Formula  Symmetry  System  Method  Remark  Result
dimerized Ge(100)-(2×1) surface with one Cl per dimer atom, after 6.3 O/nm² are adsorbed  -  1.28 nm² slab cell  r2SCAN+rVV10  a rebuilt layer, which a real surface needn't reach; this method missed its lab check on level shifts  surface-modification-induced change in vacuum level relative to the electrostatic potential at the slab center 0.00 eV
m-HfO2(-111) (clean)  -  reaction GaEt3 → GaEt2* + Et* (dissociative adsorption), in-plane supercell area 1.31 nm²  RPBE//r2SCAN+rVV10  r2SCAN+rVV10 missed its lab check on barriers; a lower path may exist  activation energy with respect to the adsorbed reactant 0.40 eV; E_TS − E(separated reactants) 0.63 eV; backward reaction barrier 0.11 eV; overall activation energy, largest rise from any state to a later one 0.63 eV
one C guest atom on free-standing monolayer 1H-MoS2 with a top-and-bottom pair of V_S (closest possible)  -  at the TS for diffusion through the layer  r2SCAN+rVV10  -  computed E_LUMO − E_HOMO at Γ (79 sheet atoms per periodic cell) 0.94 eV
fluorinated monoclinic ZrO2(-111), with 18.0 F per nm²  -  top Zr atom (originally bonded to 6 F; already out on the surface, 6.4 Å from its lattice site) carrying 4 OCH3 (the surface has 4 F fewer), in a rebuilt form of the surface, 1.33 nm² cell  r2SCAN+rVV10  includes a rearrangement of the surface; the surface has many rebuilt forms, and lower ones may exist; the surface is metastable, as it has a lower form  atomic charge of Zr from Bader analysis 2.68 e; total net charge on the ligands (Bader) -2.42 e; Δz of the Zr atom (positive outward) -0.61 Å; d_min(Zr–surface) 2.39 Å; CN of Zr to the surface (remaining bonds, excluding ligands) 1
surface step Si3H8(ads) → SiH3SiH2(ads) + SiH3(ads) on Co/Si-terminated CoSi(100) with a preadsorbed CO coverage of 3.4 nm⁻²  -  slab cell with a surface area of 1.17 nm²  harmonic transition-state theory on rev-vdW-DF2  this method missed its lab check on clean surfaces' barriers; the barrier may be too low, as DFT didn't follow the whole path  lg(k_rev/s⁻¹) at 300 °C, site-normalised, unit coverages -5.6; log10 of the reactive sticking probability at 300 °C, assuming no blocking by the layer 0.0
V_O near the a-La2O3/a-SiO2 interface  -  1.2 Å into the amorphous SiO2 from interface 1, total charge 0, reaction: Si-Si + H2O → Si-OH + H-Si  RPBE  one path at one site in one model; the reactants have a lower arrangement; not checked against measurements  total-energy change from initial to final state -0.97 eV
zircon-type ZrSiO4  -  vacancy on the oxygen sublattice next to a substitutional lanthanum impurity at the zirconium site (VO–LaZr), charge -2, spin 1/2, about Cs symmetry, nucleus: O with 1 Si at 1.72 Å and 2 Zr at 2.08 to 2.21 Å, 4.37 Å from the atom with the most spin, mean of 2 alike  r2SCAN on HSE06 geometries  -  integrated spin magnetization in the atom's Voronoi volume 0.015 electrons
clean a-InGaZnO4 slab  -  In atom (bonded to O of the surface) of adsorbed InCp (with a ligand detached from its metal), adsorbate coverage of 0.86 per nm²  PBEsol ΔSCF on r2SCAN+rVV10 geometries  its lab check passed, but had no case like this; one small patch, and a learned potential made the glass; partly dissociated, with a bond stretched by over 18%  In 3d5/2 chemical shift referenced to the substrate's own In 3d5/2 line 0.71 eV
Ni2Si  Pnma  S trapped at a vacancy of Ni, the lowest of the inequivalent Ni sites  PBEsol on rescaled r2SCAN geometries  not checked against measurements; the small cell strains the interstitial, raising its energy; includes the vacancy's move to another kind of site  log10 of the vacancy-to-host-atom ratio at which half of the sulfur is trapped at 100 °C -34.0; log10 of the vacancy-to-host-atom ratio at which half of the sulfur is trapped at 400 °C -19.0; log10 of the vacancy-to-host-atom ratio at which half of the sulfur is trapped at 800 °C -12.0
H interstitial near the Si(001) interface with SiO2  -  d = 2.7 Å from interface 1 into a-SiO2, bonding: 1 O (q = +1), 1 Si (q = -1)  HSE06 hybrid DFT  one site in one model; its depth differs with its charge; this method missed its lab check  effective U for charge state 0 -0.96 eV
h-boron nitride  -  substitutional carbon impurity at the nitrogen site (CN), at the measured lattice, charge +1, atom: B with 2 N at 1.43 Å and 1 C at 1.53 Å, 1.5 Å from the defect  r2SCAN meta-GGA  -  B Bader charge q (ground state) 2.13 e
clean Si(001)-2×1, strained by +1.5% in its plane  -  neutral P atom on Si's site, A_cell = 2.44 nm²  rev-vdW-DF2//r2SCAN+rVV10  r2SCAN+rVV10 missed its lab check; the reference's carrier lies at the surface, so it depends on that one's depth  segregation energy from the ninth atomic layer to the top atomic layer (negative if favourable) -0.90 eV; energy to move the atom from the ninth to the second atomic layer, negative if favourable -0.33 eV; E_seg from layer 9 to layer 3 between dimer rows, negative if favourable 0.02 eV; surface segregation energy from the 9th to the 3rd atomic layer (below a dimer row), negative if favored -0.40 eV; fourth-layer between-row segregation energy relative to the ninth layer, negative if favourable -0.04 eV; E_seg from layer 9 to layer 4 under a dimer row, negative if favourable -0.47 eV
Si-Si oxidation in SiHF2-SiH3 (Si cluster model) by aqueous H2O2 + HCl  -  nonconcerted oxidation, 3 additional explicit H₂O, 1 M preformed etchant complex  B3LYP-D4/C-PCM  this method missed its lab check  Gibbs free energy at 25 °C of the upper point relative to the lower point (points taken from the ωB97M-V barrier) 61.7 kJ mol⁻¹
N2 on the unpassivated (10-10) face of wurtzite ZnO  -  not dissociated, surface concentration 0.75E14 cm-2  rev-vdW-DF2//r2SCAN+rVV10  -  adsorbate binding energy E_b (more negative = stronger binding) -0.22 eV
fcc Cu Σ3(111)[1-10] symmetrical tilt grain boundary with Br solute  -  solute coverage of one atom per 0.66 nm²  r2SCAN meta-GGA  this method missed its lab check  segregation energy at the preferred site with respect to the substitutional position in bulk Cu (negative = exothermic) 0.01 eV
a shorted capacitor of polar (Pca21) Hf0.5Zr0.5O2 (001) between RuAl(110) electrodes  -  10 cation planes thick, ordered alloy, CsCl-type RuAl strained to fit the film, abrupt single-domain model, polarization counted from cubic fluorite, planes counted from the interface that the polarization points away from  r2SCAN+rVV10  not checked against measurements  out-of-plane polar offset Δz(cation–anion) at cation plane 2 0.28 Å; out-of-plane polar offset Δz(cation–anion) at cation plane 3 0.29 Å; out-of-plane polar offset Δz(cation–anion) at cation plane 4 0.29 Å; out-of-plane polar offset Δz(cation–anion) at cation plane 5 0.29 Å; out-of-plane polar offset Δz(cation–anion) at cation plane 6 0.29 Å; out-of-plane polar offset Δz(cation–anion) at cation plane 7 0.29 Å
the reaction MoCp2* → Mo(Cp)* + (Cp)* on Mo(111)  -  -  harmonic transition-state theory on r2SCAN+rVV10//rev-vdW-DF2  the same calculation in rev-vdW-DF2 missed its lab check on barriers; an adsorbate's ring lies on the surface, and has nearly left its metal  base-10 logarithm of the forward reaction rate constant in s⁻¹ at 200 °C 8.3; base-10 logarithm of the forward reaction rate constant in s⁻¹ at 300 °C 9.1; base-10 logarithm of the forward reaction rate constant in s⁻¹ at 400 °C 9.7
clean Si(100)-p(2×2) buckled-dimer surface after addition of 6.8 HF per nm²  -  recoil ejection of F from the surface, 7.334 eV primary knock-on atom F in the topmost position, 1 F–Si bond to the slab, directed along the normal toward vacuum, 1.18 nm² cell, 0 K, one simulation  r2SCAN molecular dynamics  -  potential energy change ΔV at 6.5 fs along the trajectory 1.62 eV; potential energy change ΔV at 14.32 fs along the trajectory 3.40 eV; potential energy change ΔV at 23.31 fs along the trajectory 4.55 eV; potential energy change ΔV at 39.81 fs along the trajectory 5.63 eV
pristine (111) facet of Ir  -  ordered monolayer of the phosphonic acid C12H11O3P (R-PO(OH)2 → RPO3H* + ½ H2, R = biphenyl-4-yl), 4.49 molecules per square nanometre, with 2 in the computational cell  BEEF-vdW on rev-vdW-DF2 geometries  this kind of calculation missed its lab check; such changes were mostly too negative  work function shift relative to the uncoated surface -2.60 eV
amorphous gallium zinc oxide with an atomic Ga:Zn ratio of 2:1  -  O atom (bonded to 1 Ga and 2 Zn; 3.04 Å from the defect) at an O vacancy (charge 0; the missing O was bonded to 2 Ga and 1 Zn; nearest metals Zn at 1.6 Å, Ga at 1.7 Å, Ga at 2.4 Å, Ga at 3.1 Å and Ga at 3.2 Å)  r2SCAN meta-GGA  such values missed their lab check; a learned potential made the glass  ¹⁷O quadrupole coupling constant (C_Q) 5.58 MHz; EFG tensor asymmetry 0.53
pristine W(110) slab  -  band of the in-plane vibration of H bonded to three W (the lower in wavenumber of 2 such; 2 modes per cell) at the reacting site after the step aniline → NHPh* + H* (aniline dissociates at a bond to H), 1.1 nm² per periodic cell  r2SCAN+rVV10  such values missed their lab check in r2SCAN+rVV10; the product may have lower forms  intensity-weighted centroid of the harmonic frequencies 588 cm⁻¹; harmonic wavenumber with deuterium substituted for hydrogen 497 cm⁻¹
(101) surface of α-cristobalite SiO2 with 4.9 Q³ silanols/nm²  -  band of the bend of OH bonded to Si (mixed with the Si-O stretch of OH bonded to Si; the lower in wavenumber of 2 such; one mode per cell) at the reacting site after the step O-H* + SiMe3(OEt) → O-SiMe2(OEt)* + CH4, 1.6 nm² per periodic cell  DFT (PBEsol)  such values missed their lab check in r2SCAN+rVV10; the product may have lower forms  vibrational frequency in the harmonic approximation 876 cm⁻¹
hexagonal Ti3SiC2 (titanium carbosilicide)  P6_3/mmc, no. 194  vacancy-mediated rhenium diffusion, on the Si sublattice, in a pair with one Si vacancy  optB86b-vdW on r2SCAN geometries  not checked against measurements; activation energies built on it missed their lab check  activation energy for migration within the (001) plane 0.85 eV; energy of the highest solute–vacancy exchange transition state above the lowest-energy solute–vacancy pair 0.85 eV
oxygen vacancy with an added fluorine atom near the interface of monoclinic HfO2(001) deposited on amorphous SiO2  -  distance to interface 1 = 5.9 Å, in m-HfO2  HSE06 hybrid DFT  one site in one model; not checked against measurements  binding energy (positive if bound) relative to interstitial F 3.4 Å into the monoclinic HfO2 (Fermi level at the VBM of monoclinic HfO2) 4.07 eV; binding energy (positive if bound) relative to interstitial F 3.4 Å into the monoclinic HfO2 (Fermi level at mid-gap of monoclinic HfO2) 4.07 eV; binding energy (positive if bound) relative to interstitial F 3.4 Å into the monoclinic HfO2 (Fermi level at the CBM of monoclinic HfO2) 0.31 eV
Aurivillius-phase strontium bismuth tantalum oxide  Cmc2_1, no. 36  gold at an interstitial site (Au_i)  G₀W₀@r2SCAN + r2SCAN relaxation energies  a lower state may be missing; spin-orbit coupling matters here, and is left out; less sure for a partly filled d or f shell; the host's gap is unsure; not converged with the cell's size; not checked against measurements  trap level E_t − E_v (3+/+) 1.59 eV
Al2O3 on 4H-SiC(0001)  -  Al atom (bonded to 5 O at 1.88 to 2.05 Å; 4.1 Å from the defect's centre; 2.1 Å into the amorphous Al2O3 from the interface at the Si face (0001) of 4H-SiC) at interstitial H (charge +1; 4.0 Å into the amorphous Al2O3 from the interface at the Si face (0001) of 4H-SiC) in a stack  HSE06 hybrid DFT  one small model of the interface  q_IAO(Al) in the ground state 1.34 e
beta-gallia  -  carbon at an interstitial site (C_i), charge +1, spin 1/2, about C1 symmetry, nucleus: Ga with 3 O at 1.82 to 1.86 Å and 1 C at 1.89 Å, 1.89 Å from the atom with the most spin  DD-PBE0 on HSE06 geometries  this charge is never the stable one; the sign means little, as η is near 1  ⁶⁹Ga nuclear quadrupole coupling eQV_zz/h -34.4 MHz
amorphous indium zinc oxide with an atomic In:Zn ratio of 5:1  -  In atom (bonded to 6 O; 3.83 Å from the defect) at interstitial H (charge -1; as H on metal; nearest metals In at 1.8 Å, In at 2.3 Å, In at 2.4 Å, In at 3.6 Å and In at 3.7 Å)  r2SCAN meta-GGA  such values missed their lab check, which had only other elements; a learned potential made the glass; usually not the lowest form at this charge; includes a lasting rearrangement of the glass  ¹¹⁵In quadrupolar coupling constant C_Q 121 MHz; EFG tensor asymmetry 0.85
bond scission in adsorbed CH3CH(CH3)OH yielding CH3CH(CH3)O* + H* on the Si/Ti-terminated (131) plane of the C54 polymorph of TiSi2 (Miller indices for a < b < c)  -  -  r2SCAN+rVV10//rev-vdW-DF2  the same calculation in rev-vdW-DF2 missed its lab check  intrinsic activation energy of the surface step, from the adsorbed reactant 0.56 eV; E_a,app (from the gas-phase reactant) -1.04 eV
polar orthorhombic HfO2 (space group Pca2_1) with 6.25% of the cations replaced by La and 6.25% by Ta  -  (001) film with ε_xx = ε_yy = +2% in the film plane, one Hf28La2Ta2O64 SQS supercell, homogeneous reversal via space group Pbcm, O atoms traversing the cation planes  HSE06 on r2SCAN+rVV10 geometries  not checked against measurements  polarisation switching barrier 201.2 meV per formula unit
4H-carborundum  -  substitutional aluminum impurity at the silicon site next to a substitutional aluminum impurity at the silicon site (AlSi–AlSi), 4H polytype, charge -1, spin 1/2, on the hexagonal site of Si and the hexagonal site of Si, about Cs symmetry, nucleus: C with 4 Si at 1.88 to 1.89 Å, 3.0 Å from the atom with the most spin, mean of 2 alike  r2SCAN on HSE06 geometries  -  integrated spin magnetization in the atom's Voronoi volume 0.021 electrons
cubic Al3GaP4  P-43m, no. 215  substitutional barium impurity at the aluminum site (BaAl), atomically ordered alloy  DD-RSH-CAM  a lower state may be missing; this method missed its lab check  trap level E_t − E_v (2+/+) 0.36 eV; trap depth E_c − E_t (2+/+) 2.10 eV; trap level E_t − E_v (+/0) 0.64 eV; trap depth E_c − E_t (+/0) 1.82 eV; trap level E_t − E_v (0/−) 1.18 eV; trap depth E_c − E_t (0/−) 1.28 eV